First-principles data

With GGA-PBE, we obtain for the (10-10) facet of ZrTi2 [P6/mmm, no. 191] (4.0 Å film) (remark: doubtful: it includes the strain energy of another functional's geometry) a surface energy of 2.0 J/m².
With GGA-PBEsol, we obtain for the (11-20) surface of Ga2AlSbAs2 [P3m1] (6.2 Å film) a nearest-neighbor distance averaged over all atoms of 2.479 Å, a vertical distance between the film's topmost and bottommost nuclei of 4.928 Å and a minimum atomic pair distance r_min of 2.427 Å.
With GGA-PBEsol, we obtain for the (100) facet of SrSnP [P4/nmm, no. 129] (4.3 Å film) a density of states within about 0.2 eV of the Fermi energy of 0.363 states/eV per atom.
With GGA-PBE, we obtain for an isolated sheet of PtTeS a conduction band minimum below the vacuum level of 4.3 eV.
Calculations on the (11-20) surface of CoNiCu [P3m1] (3.7 Å film) with r²SCAN yield a density of states within about 0.2 eV of the Fermi energy of 0.681 states/eV per atom, a spin polarization ratio near the Fermi energy of -57.69 % and a highest spin magnetic moment among all atomic sites of 2.064 Bohr magnetons.
With WC, we obtain for RuPt2Al3 [P2/m, no. 10] a theoretical energy gap of 0.0 eV.
Calculations on WSnTeSe3 [C2/m] with optB88-vdW yield a density of states within about 0.4 eV of the Fermi energy of 0.479 states/eV per atom.
Calculations on EuRh2As2 [I4/mmm, no. 139] with r²SCAN yield a magnetic moment of 1.4 Bohr magnetons per atom.
With PET-OMat-S (machine-learned potential), we obtain for Co2NiSn2S2 [C2/m, no. 12] a S-wave velocity of the polycrystalline material of 2.554 km/s and a θD^el of 336.3 K.
With PBE0@PBE, we obtain for an isolated sheet of AlSe [C2/m, no. 12] (1 layer) an IP of 5.9 eV.
Calculations on indium at the tin position in Ba2Sn [Pnma, no. 62] (1 in 8) with GGA-PBEsol yield a unit cell dimension a of 8.188 Å, a b-axis lattice constant of 5.639 Å, a c lattice constant of 10.65 Å, an average bond length at the dopant site (9 nearest neighbors) of 3.683 Å and a per-atom volume change ΔV/V0 of -1.371 %.
Calculations on a neutral native aluminum interstitial in GaAl6Sb7 [I-4m2, no. 119] (28-atom cell, from the pure elements) with GGA-PBEsol yield an energy of formation of 1.9 eV.
Calculations on the (100) facet of B3Al2As5 [C2, no. 5] (4.1 Å film) with GGA-PBE yield a conduction band minimum below the vacuum level of 4.3 eV.
With DFT-LDA, we obtain for TiTaSi2 [Immm, no. 71] a density of states within about 0.2 eV of the Fermi energy of 0.485 states/eV per atom and a mean Fermi speed of 5.408 10⁵ m/s.
With r2SCAN+D4, we obtain for a neutral Al vacancy (next to 8 Al and 4 Cu) in Al2Cu [Pmmm] (36-atom cell) a density of states within about 0.4 eV of the Fermi energy of 0.319 states/eV per atom.
With GGA-PBEsol, we obtain for Y2ScGaN4 [R3m, no. 160] (remark: without LO-TO splitting) a top zone-centre optical mode of 606 1/cm.
With PBE+D3(BJ), we obtain for a sheet of VSeTe [P-3m1] (4 layers) (remark: doubtful) a density of states within about 0.2 eV of the Fermi energy of 0.293 states/eV per atom and a spin polarization ratio near the Fermi energy of -33.61 %.
Calculations on VW3 [Fm-3m, no. 225] with GGA-PBE yield a density of states within about 0.4 eV of the Fermi energy of 0.459 states/eV per atom and an alloy formation energy referenced to the Im-3m phases of vanadium and tungsten of -81.72 meV per atom.
Calculations on the (001) surface of W2MoSi6 [C222] (6.6 Å film) with vdW-DF-C09 (remark: doubtful: it includes the strain energy of another functional's geometry) yield a surface energy of 2.6 J/m².
With GGA-PBEsol, we obtain for a neutral missing germanium atom in β-Ge3N4 [P63/m, no. 176] (28-atom cell) (remark: doubtful) a highest spin magnetic moment among all atomic sites of 0.708 Bohr magnetons.
Calculations on a neutral Mg interstitial in C15 Mg2La [Fd-3m] (24-atom cell) with r²SCAN yield a largest displacement of a host atom of 1.273 Å.
Calculations on cadmium at the silver position in LiAg2Ga [Fm-3m, no. 225] (1 in 16) with vdW-DF-C09 yield a density of states within about 0.4 eV of the Fermi energy of 0.265 states/eV per atom.
With DFT-LDA, we obtain for the (001) facet of SnGe5 [C2/m, no. 12] (10.7 Å film, hydrogen-capped) a conduction band minimum below the vacuum level of 4.3 eV.
With PBE+D3(BJ), we obtain for germanium at the nitrogen position (site 2 of 4) in alpha-Si3N4 [P31c, no. 159] (1 in 16) (remark: doubtful) a net spin magnetisation per cell of 0.500 Bohr magnetons and a highest spin magnetic moment among all atomic sites of 0.086 Bohr magnetons.
With PBE+D3(BJ), we obtain for an isolated sheet of WPBr [R3m, no. 160] (1 layer) a mh* (harmonic average over directions) of 0.643 m_e.
With HSE06@PBE, we obtain for the (0001) surface of Ag3AuS2 [R32] (8.2 Å film) a theoretical energy gap of 2.0 eV.
Calculations on a sheet of MoSeTe [P63mc] (1 layer) with rev-vdW-DF2 (remark: doubtful) yield a conduction band minimum below the vacuum level of 4.4 eV.
Calculations on the (100) surface of Ti5MoN6 [C2/m] (8.9 Å film) with BLYP yield a theoretical energy gap of 0.0 eV.
Calculations on the (100) facet of SiSn [Imm2, no. 44] (6.3 Å film, hydrogen-capped) with GGA-PBEsol yield a theoretical lowest direct band-gap energy E_dir of 1.305 eV.
With GGA-PBEsol, we obtain for ZrSiC2 [P3m1] an atomic volume of 13 Å^3/atom.
Calculations on the (10-10) surface of Ta2NbC3 [P-3m1] (5.4 Å film) with GGA-PBE yield a density of states within about 0.2 eV of the Fermi energy of 0.348 states/eV per atom.
Calculations on In3SbS4 [I-43m, no. 217] with AM05 (remark: doubtful: the gap is so narrow that the bands may be inverted) yield an electron effective mass m* of 0.29 m_e.